Calculated properties

We ran DFT (r2SCAN) on the Σ57 (871)[-111] symmetric tilt grain boundary in fcc Cu (remark: not checked against measurements; a lower structure may exist; the work of separation may be too high; may not be converged; may depend on the cell's size) and found that its work of separation is 3.11 J/m². We ran DFT (r2SCAN) on the Σ3 (22-1)/(001)[1-10] asymmetric tilt grain boundary in rock-salt HfN (remark: not checked against measurements; a lower structure may exist; the cut leaves faces that lie above the crystal's plain ones) and found that its work of separation is 3.35 J/m².